Calculated properties

Q: What does HSEsol give for white tin (Sn) (-1.2% equibiaxial strain in (100))?
A: The average DOS within approximately ±0.2 eV of the Fermi level is 0.403 states/eV per atom and the average electron speed at the Fermi level is 14.75 10⁵ m/s.